Q: What does r2SCAN+rVV10 give for Tl2ZnSnTe4 in I-42m?
A: The net spin moment is 0.0 Bohr magnetons per atom.

Task: estimate the DFT (r2SCAN) result for tetragonal B2 C1 Gd1 in No. 135.
Answer: formation enthalpy -0.6 eV/atom

Q: What does DFT (r2SCAN) give for CaPt3P2F2 in P63/mmc?
A: The crystallographic density Dx is 7.81 g/cm³, the energy relative to competing phases is 336 meV/atom, the crystal binding energy relative to isolated atoms is 5.06 eV/atom and the DOS at the Fermi level is 0.29 per eV per atom.

Q: What does DFT (r2SCAN) give for rhombohedral ordered CdCr₂Te₀.₅S₃.₅ in No. 160?
A: The maximum local magnetic moment is 2.87 Bohr magnetons, the net magnetization is 0.49 T and the lowest energy among non-FM spin configurations, referenced to FM is 5 meV per magnetic atom.

Task: estimate the G0W0@HSE06 result for triclinic Cl12 K2 Pt3 Ti1 in No. 2 (start: HSE06).
Answer: minimum direct G0W0 band gap (HSE06 starting point) 4.03 eV and minimum direct gap minus fundamental gap (G0W0 on HSE06) 0.10 eV

Q: What does r2SCAN with spin-orbit coupling give for cubic Bi3 Hf1 Pb1 Pt4 Y3 in No. 215 (temperature: 300, doping: 20)?
A: The electron conductivity effective mass m*c (n = 10²⁰ cm⁻³, T = 300 K) is 0.43 mₑ, the maximum n-type power factor at room temperature (τ = 10 fs) is 3.3 μW/(cm K²), the n-type PF_max (best axis, 300 K, τ = 10 fs) is 3.3 μW/(cm K²), the conductivity effective mass at a hole concentration of 10²⁰ cm⁻³ and 300 K is 0.44 mₑ, the power factor S²σ at optimal hole doping at room temperature for a relaxation time of 10 fs is 3.9 μW/(cm K²) and the doping-optimized p-type power factor along the most favorable axis at room temperature for a 10 fs scattering time is 3.9 μW/(cm K²).

Q: What does r2SCAN+rVV10 give for an orthorhombic As1 Au1 Mg1(010) slab in No. 62?
A: The surface energy σ is 0.4 J m⁻².

Q: What does r2SCAN+rVV10 give for monoclinic As3 Ga1 Ni3 in No. 8?
A: The average volume per atom is 15 A^3/atom.

Task: estimate the hybrid DFT (HSE06) result for tetragonal Ag1 F6 Mg2 in No. 136.
Answer: theoretical electronic band gap 2.6 eV

Task: estimate the DFT (r2SCAN) result for trigonal Co1 Fe2 Sb3 Ta2 V1 in No. 156 (remark: the magnetic order is undecided).
Answer: net spin moment 0.1 Bohr magnetons per atom

Q: What does r2SCAN+rVV10 give for the (10-1) surface of Ag3CuTeS in P21/m?
A: The surface energy σ is 0.4 J m⁻².

Q: What does r2SCAN+U give for CaBiFeO4 in Pca21?
A: The net spin moment is 0.0 Bohr magnetons per atom.

Q: What does hybrid DFT (HSE06) give for orthorhombic N2 Ti1 Zn1 in No. 33?
A: The theoretical electronic band gap is 3.5 eV.

Task: estimate the DFT (r2SCAN) result for monoclinic Al1 Ge3 Mo1 V1 in No. 5 (remark: the magnetic order is undecided).
Answer: net spin moment 0.2 Bohr magnetons per atom

Q: What does r2SCAN+U give for an orthorhombic Fe2 Ni1 O4(010) slab in No. 46?
A: The surface energy σ is 1.2 J m⁻².

Q: What does r2SCAN+U give for triclinic Al2 O5 Ti3 in No. 2?
A: The energy relative to competing phases is 89 meV/atom and the DOS at the Fermi level is 0.11 per eV per atom.